{"compound": "[WO3(H2SiO4)]2- (solvent: water)", "system": "distorted trigonal bipyramidal, singlet, ligand bound by 2 O, protonated at O ×2; ligand, in any protonation state: silicate", "method": "ωB97M-V/SMD//B3LYP-D4 with no outer waters", "intrinsic atomic orbital charge on W [e]": 2.01, "intrinsic atomic orbital charge on the H2SiO4 ligand [e]": -1.33, "mean intrinsic atomic orbital charge per oxo ligand [e]": -0.90, "intrinsic atomic orbital charge on the most positive H [e]": 0.419}
{"compound": "GaN(10-10) (clean surface)", "system": "reacted EtSH (split into C2H5S (on Ga) and H (on N)), coverage = 1.01/nm2", "method": "r2SCAN on r2SCAN+rVV10 geometries", "remark": "other products may be lower", "shift of the vacuum level by the adsorbate (relative to the adsorbate-free surface) [eV]": -0.04}
{"compound": "non-crystalline SiO2 with 4.1 surface OH groups per square nanometer", "system": "tetrakis(dimethylamido)zirconium adsorbed on a full inhibitor layer of bis(dimethylamino)dimethylsilane (bound by SiMe2(NMe2)2 + H* → SiC4H12N* + C2H7N; 2.1 per nm²), lateral cell area: 1.45 nm²", "method": "ωB97M-V//r2SCAN+rVV10", "remark": "not checked against measurements; one patch of a glass that a learned potential made; the slab has a lower form", "molecular adsorption energy (negative if bound) [eV]": -0.81}
{"compound": "In-Ga-Zn oxide (amorphous, 4:2:3 metal atomic ratio)", "system": "O atom (of those within 4 Å) whose 1s level changes most at an O vacancy (charge +2)", "method": "HSE06 ΔSCF on r2SCAN geometries", "remark": "not checked against measurements; a learned potential made the glass; some sites aren't minima in HSE06; some sites include a lasting rearrangement of the glass", "scatter (1σ) of the core-level O 1s binding-energy shift (over 21 sites) [eV]": 0.59}